[r²SCAN] Zr5In2C3 (R-3m): reflectance (450 nm) = 46 %, reflectance (550 nm) = 50 %, reflectance (633 nm) = 49 %, reflectance (650 nm) = 49 %
[r²SCAN] CaPd5In7 (Imm2): reflectance (450 nm) = 52 %, reflectance (550 nm) = 57 %, reflectance (633 nm) = 65 %, reflectance (650 nm) = 66 %